Computed values

When NbNiZn (P63/mmc) is calculated with r²SCAN, the DOS at EF is 0.32 per eV per atom.
When Lu2Co3Si5 (C2/c, no. 15) is calculated with r²SCAN, the DOS at EF is 0.30 per eV per atom.